r2SCAN+rVV10 gives rhombohedral C8O7P2Sn2 [R-3] a magnetic moment of 0.00 μB/atom.